According to DFT-PBE, the IrRu₃YLa (101̄0) surface (P3̄m1) has a surface energy per unit area of 1.68 J/m².

According to r2SCAN+rVV10, the ThN₂H₂ (110) surface (P2₁/c) has a surface energy per unit area of 0.77 J/m².

According to DFT-PBE, the triuranium silicide (211) surface (Pm3̄m) has a surface energy per unit area of 1.94 J/m².

According to DFT-r2SCAN, the CoFePr₂Si₆ (100) surface (Amm2) (spin polarization neglected) has a surface energy per unit area of 1.46 J/m².

At the r2SCAN+rVV10 level, the (411) surface of CsBe2BS4 (Ima2) shows a surface energy per unit area of 0.40 J/m².

At the DFT-r2SCAN level, the CdPd₂Sr₂ (011) surface (Immm) shows a surface energy per unit area of 0.71 J/m².

According to DFT-r2SCAN, the MgDySi (112) surface (Pnma) has a surface energy per unit area of 1.12 J/m².

According to r2SCAN+rVV10, the CsSiHS (001) surface (P2₁/m) has a surface energy per unit area of 0.20 J/m².

At the DFT-r2SCAN level, the TiOs₂Si (110) surface (Fm3̄m) shows a surface energy per unit area of 2.80 J/m².

According to DFT-r2SCAN, the Pd₂RaP₂ (111) surface (P4/mmm) has a surface energy per unit area of 0.85 J/m².

At the rev-vdW-DF2 level, the BaTeI (201) surface (C2/m) shows a surface energy per unit area of 0.30 J/m².

According to DFT-r2SCAN, the Pd₂BaSi (101) surface (Pnma) has a surface energy per unit area of 0.85 J/m².

At the optB86b-vdW level, the BiICl₂ (111) surface (C2/m) shows a surface energy per unit area of 0.23 J/m².

According to r2SCAN+rVV10, the Au₂OsTi₂ (110) surface (I4/mmm) has a surface energy per unit area of 1.80 J/m².

At the DFT-r2SCAN level, the full-Heusler SnZrRu₂ (110) surface shows a surface energy per unit area of 2.09 J/m².

According to r2SCAN+rVV10, the Pb₂TlBr₄Cl₃ (201̄) surface (C2/m) has a surface energy per unit area of 0.21 J/m².

At the DFT-r2SCAN level, the Zr₂Hf (202̄1) surface (P6/mmm) shows a surface energy per unit area of 1.95 J/m².

At the r2SCAN+rVV10 level, the ThNTe (001) surface (I4/mmm) shows a surface energy per unit area of 0.76 J/m².

At the r2SCAN+rVV10 level, the AcNaTe₂ (331) surface (Fm3̄m) shows a surface energy per unit area of 0.46 J/m².

According to DFT-r2SCAN, the (112) surface of LaPdSi3 (I4mm) has a surface energy per unit area of 1.11 J/m².

According to r2SCAN+rVV10, the (110) surface of Rb2PdTe2 (Immm) has a surface energy per unit area of 0.30 J/m².

According to DFT-PBE, the GaBa (010) surface (Cmcm) has a surface energy per unit area of 0.26 J/m².

According to r2SCAN+rVV10, the Cu₄CsAs₂ (0001) surface (P6₃/mmc) has a surface energy per unit area of 0.53 J/m².

According to DFT-PBE, the (10-13) surface of YAuGe (P63mc) has a surface energy per unit area of 1.11 J/m².

According to DFT-r2SCAN, the Ru₂Ta₇Lu (001) surface (P4/mmm) (alt. termination) has a surface energy per unit area of 2.20 J/m².

According to r2SCAN+rVV10, the Th₄B (221) surface (Pm3̄m) has a surface energy per unit area of 1.42 J/m².

According to r2SCAN+rVV10, the ilmenite-type VCuO₃ (101̄7) surface (R3̄) has a surface energy per unit area of 0.86 J/m².

According to r2SCAN+rVV10, the Zn₂BO₄H (111̄) surface (P2₁) has a surface energy per unit area of 0.98 J/m².

According to r2SCAN+rVV10, the PdMgLiSb (110) surface (F4̄3m) has a surface energy per unit area of 0.66 J/m².

According to r2SCAN+rVV10, the CuRhAs₄ (110) surface (P2/m) has a surface energy per unit area of 0.77 J/m².

At the r2SCAN+rVV10 level, the ZnMo₄B₄ (001) surface (P4̄m2) shows a surface energy per unit area of 1.34 J/m².

At the DFT-r2SCAN level, the B2 PdLi (110) surface shows a surface energy per unit area of 1.10 J/m².